First-principles data

According to DFT-r2SCAN, bismuth hafnium tin oxide (BiHfSnO6) [P42nm] has a reflectance (λ = 450 nm) of 14 %, a reflectance (λ = 550 nm) of 19 %, a reflectance (λ = 633 nm) of 19 % and a reflectance (λ = 650 nm) of 18 %.

At the DFT-r2SCAN level, the Ca-Zr-Pd compound Ca4ZrPd5 [P4/mmm] shows a reflectance (λ = 450 nm) of 45 %, a reflectance (λ = 550 nm) of 62 %, a reflectance (λ = 633 nm) of 70 % and a reflectance (λ = 650 nm) of 71 %.

At the DFT-r2SCAN level, Pt2RhSi [C2/m] shows a reflectance (λ = 450 nm) of 56 %, a reflectance (λ = 550 nm) of 57 %, a reflectance (λ = 633 nm) of 57 % and a reflectance (λ = 650 nm) of 58 %.

According to DFT-r2SCAN, YSc2Mg5 [I4/mmm] has a reflectance (λ = 450 nm) of 57 %, a reflectance (λ = 550 nm) of 58 %, a reflectance (λ = 633 nm) of 55 % and a reflectance (λ = 650 nm) of 56 %.

According to DFT-r2SCAN, the Rh-Zn-Al compound Rh4ZnAl3 [Pmmm] has a reflectance (λ = 450 nm) of 49 %, a reflectance (λ = 550 nm) of 50 %, a reflectance (λ = 633 nm) of 51 % and a reflectance (λ = 650 nm) of 51 %.

According to DFT-r2SCAN, lanthanum silver silicide (La3Ag4Si4) [Immm] has a reflectance (λ = 450 nm) of 44 %, a reflectance (λ = 550 nm) of 45 %, a reflectance (λ = 633 nm) of 46 % and a reflectance (λ = 650 nm) of 45 %.

According to DFT-r2SCAN, the Sr-La-Cu compound Sr2LaCu6 [P6/mmm] has a reflectance (λ = 450 nm) of 48 %, a reflectance (λ = 550 nm) of 49 %, a reflectance (λ = 633 nm) of 61 % and a reflectance (λ = 650 nm) of 62 %.

According to DFT-r2SCAN, Ba3RhIn [C2/m] has a reflectance (λ = 450 nm) of 46 %, a reflectance (λ = 550 nm) of 47 %, a reflectance (λ = 633 nm) of 46 % and a reflectance (λ = 650 nm) of 47 %.

At the DFT-r2SCAN level, the Er-Ti-Ga compound ErTi2Ga4 [I4/mmm] shows a reflectance (λ = 450 nm) of 48 %, a reflectance (λ = 550 nm) of 49 %, a reflectance (λ = 633 nm) of 52 % and a reflectance (λ = 650 nm) of 52 %.

According to DFT-r2SCAN, the Pt-Zn-Sn compound PtZnSn [F-43m] has a reflectance (λ = 450 nm) of 30 %, a reflectance (λ = 550 nm) of 73 %, a reflectance (λ = 633 nm) of 86 % and a reflectance (λ = 650 nm) of 87 %.

According to DFT-r2SCAN, the La-Ir-Sn compound La2IrSn4 [Amm2] has a reflectance (λ = 450 nm) of 46 %, a reflectance (λ = 550 nm) of 47 %, a reflectance (λ = 633 nm) of 49 % and a reflectance (λ = 650 nm) of 49 %.

According to DFT-r2SCAN, the Hf-Rh-Ir compound HfRh2Ir [P4/mmm] has a reflectance (λ = 450 nm) of 51 %, a reflectance (λ = 550 nm) of 51 %, a reflectance (λ = 633 nm) of 63 % and a reflectance (λ = 650 nm) of 62 %.

According to DFT-r2SCAN, niobium palladium antimonide (NbPd14Sb) [P4/mmm] has a reflectance (λ = 450 nm) of 63 %, a reflectance (λ = 550 nm) of 67 %, a reflectance (λ = 633 nm) of 67 % and a reflectance (λ = 650 nm) of 67 %.

According to r2SCAN+rVV10, Pt3Se4 [R-3m] has a reflectance (λ = 450 nm) of 57 %, a reflectance (λ = 550 nm) of 57 %, a reflectance (λ = 633 nm) of 58 % and a reflectance (λ = 650 nm) of 59 %.

According to DFT-r2SCAN, scandium platinum silicide (Sc2Pt3Si5) [Ibam] has a reflectance (λ = 450 nm) of 49 %, a reflectance (λ = 550 nm) of 49 %, a reflectance (λ = 633 nm) of 51 % and a reflectance (λ = 650 nm) of 51 %.

At the DFT-r2SCAN level, the Yb-Pd-Sn compound YbPdSn2 [Cmcm] shows a reflectance (λ = 450 nm) of 50 %, a reflectance (λ = 550 nm) of 53 %, a reflectance (λ = 633 nm) of 52 % and a reflectance (λ = 650 nm) of 52 %.

According to DFT-r2SCAN, Y2ScRhGa3Ge2 [Amm2] has a reflectance (λ = 450 nm) of 54 %, a reflectance (λ = 550 nm) of 49 %, a reflectance (λ = 633 nm) of 51 % and a reflectance (λ = 650 nm) of 52 %.

At the DFT-r2SCAN level, ordered BaMgGe0.5Si0.5 [P4mm] shows a reflectance (λ = 450 nm) of 47 %, a reflectance (λ = 550 nm) of 50 %, a reflectance (λ = 633 nm) of 50 % and a reflectance (λ = 650 nm) of 50 %.

According to DFT-r2SCAN, cerium yttrium nitride (CeY2N3) [P-3m1] has a reflectance (λ = 450 nm) of 26 %, a reflectance (λ = 550 nm) of 24 %, a reflectance (λ = 633 nm) of 22 % and a reflectance (λ = 650 nm) of 23 %.

According to DFT-r2SCAN, Ir3Te2Se6 [R-3] has a reflectance (λ = 450 nm) of 46 %, a reflectance (λ = 550 nm) of 41 %, a reflectance (λ = 633 nm) of 42 % and a reflectance (λ = 650 nm) of 42 %.

According to DFT-r2SCAN, the Cu-Au-Al compound CuAu6Al [I4/mmm] has a reflectance (λ = 450 nm) of 50 %, a reflectance (λ = 550 nm) of 65 %, a reflectance (λ = 633 nm) of 82 % and a reflectance (λ = 650 nm) of 84 %.

At the DFT-r2SCAN level, the Sc-Mo-Ni compound Sc2MoNi9 [P4/mmm] shows a reflectance (λ = 450 nm) of 63 %, a reflectance (λ = 550 nm) of 67 %, a reflectance (λ = 633 nm) of 61 % and a reflectance (λ = 650 nm) of 61 %.

At the DFT-r2SCAN level, the Sr-Cd-Zn-Sn compound Sr2CdZn4Sn3 [P-4m2] shows a reflectance (λ = 450 nm) of 55 %, a reflectance (λ = 550 nm) of 56 %, a reflectance (λ = 633 nm) of 54 % and a reflectance (λ = 650 nm) of 53 %.

At the DFT-r2SCAN level, strontium gallium aluminum silicide (Sr2Ga3Al4Si) [P-4m2] shows a reflectance (λ = 450 nm) of 62 %, a reflectance (λ = 550 nm) of 59 %, a reflectance (λ = 633 nm) of 56 % and a reflectance (λ = 650 nm) of 55 %.